DFT results

tetragonal Ga2InPtLa [P4/nmm] by r2SCAN → n(La 5d) per atom summed over filled states 2.1, DOS-weighted average of E − EF over occupied La 5d states -2.47 eV, n(La 4f) per atom summed over filled states 0.2, DOS-weighted average of E − EF over occupied La 4f states -1.73 eV, n(Pt 5d) per atom summed over filled states 8.9, DOS-weighted average of E − EF over occupied Pt 5d states -3.62 eV
cubic Er4Sb3 [I-43d] by r2SCAN+rVV10 → n(Er 5d) per atom summed over filled states 2.2, DOS-weighted average of E − EF over occupied Er 5d states -2.53 eV, n(Sb 5s) per atom summed over filled states 1.5, DOS-weighted average of E − EF over occupied Sb 5s states -10.02 eV, n(Sb 5p) per atom summed over filled states 3.7, DOS-weighted average of E − EF over occupied Sb 5p states -3.24 eV
orthorhombic PtFe3 [Cmcm] by r2SCAN → n(Fe 3d) per atom summed over filled states 6.7, DOS-weighted average of E − EF over occupied Fe 3d states -2.92 eV, n(Pt 5d) per atom summed over filled states 9.0, DOS-weighted average of E − EF over occupied Pt 5d states -4.23 eV
orthorhombic Ta3UO10 [Fddd] by r2SCAN+U → n(U 6d) per atom summed over filled states 1.5, VBM-referenced center of mass of the occupied U 6d partial DOS -4.10 eV, n(U 5f) per atom summed over filled states 2.7, VBM-referenced center of mass of the occupied U 5f partial DOS -1.72 eV, n(Ta 5d) per atom summed over filled states 2.3, VBM-referenced center of mass of the occupied Ta 5d partial DOS -5.01 eV
hexagonal AlCm3TiS7 [P63] by r2SCAN → n(S 3p) per atom summed over filled states 4.7, VBM-referenced center of mass of the occupied S 3p partial DOS -3.91 eV
Mg7Ag2 [P-3m1] by r2SCAN → n(Ag 4d) per atom summed over filled states 9.9, DOS-weighted average of E − EF over occupied Ag 4d states -5.44 eV
BaMgVF7 [P21/c] by r2SCAN+U → n(Ba 5p) per atom summed over filled states 6.0, VBM-referenced center of mass of the occupied Ba 5p partial DOS -11.26 eV, n(V 3d) per atom summed over filled states 2.9, VBM-referenced center of mass of the occupied V 3d partial DOS -2.32 eV, n(F 2p) per atom summed over filled states 5.7, VBM-referenced center of mass of the occupied F 2p partial DOS -4.57 eV
monoclinic LiCeC2N4 [P21/m] by r2SCAN → n(N 2p) per atom summed over filled states 3.9, VBM-referenced center of mass of the occupied N 2p partial DOS -4.95 eV
Rb4ThPu3Se8 [R-3m] by r2SCAN+rVV10 → n(Rb 4p) per atom summed over filled states 6.0, DOS-weighted average of E − EF over occupied Rb 4p states -12.47 eV, n(Th 6d) per atom summed over filled states 2.3, n(Th 5f) per atom summed over filled states 0.6, DOS-weighted average of E − EF over occupied Th 5f states -3.07 eV, n(Pu 6d) per atom summed over filled states 1.8
monoclinic Sc4PTe2Se [P2/m] by r2SCAN → n(Sc 3d) per atom summed over filled states 1.9, DOS-weighted average of E − EF over occupied Sc 3d states -2.91 eV, n(P 3p) per atom summed over filled states 4.1, DOS-weighted average of E − EF over occupied P 3p states -3.74 eV, n(Te 5s) per atom summed over filled states 1.7, DOS-weighted average of E − EF over occupied Te 5s states -12.37 eV
orthorhombic Sc2Ba2O5 [Pbam] by r2SCAN → n(Ba 5p) per atom summed over filled states 5.9, VBM-referenced center of mass of the occupied Ba 5p partial DOS -10.71 eV, n(Sc 3d) per atom summed over filled states 1.3, VBM-referenced center of mass of the occupied Sc 3d partial DOS -2.11 eV, n(O 2p) per atom summed over filled states 5.2, VBM-referenced center of mass of the occupied O 2p partial DOS -1.63 eV
hexagonal Zn6Pd4La [P-6m2] by r2SCAN → n(La 5d) per atom summed over filled states 2.3, DOS-weighted average of E − EF over occupied La 5d states -2.28 eV, n(La 4f) per atom summed over filled states 0.2, DOS-weighted average of E − EF over occupied La 4f states -1.81 eV, n(Pd 4d) per atom summed over filled states 9.5, DOS-weighted average of E − EF over occupied Pd 4d states -3.19 eV